First-principles data

monoclinic LaTaO4, (001) surface plane, 7.6 Å thick film
functional: r²SCAN
remark: doubtful: it includes the strain energy of another functional's geometry
surface formation energy: 0.96 J/m^2

rhombohedral Be3ZnS2Se2 (R3m), (11-20) surface plane, 5.4 Å thick film
functional: GGA-PBEsol
surface formation energy: 0.52 J/m^2